* LuCu2O4 (I41/a, No. 88), +1% uniaxial strain along [001]: SevenNet-l3i5 (machine-learned potential) total energy per atom referenced to zero strain 0.945 meV/atom, axial stress under uniaxial loading (tensile positive) 2.826 GPa
* MgGaF5 (C2/c, No. 15), -1.2% biaxial strain in the (100) plane: MACE-MPA-0 (machine-learned potential) total energy per atom referenced to zero strain 1.953 meV/atom, average of the two in-plane principal stresses (tension taken as positive) -2.167 GPa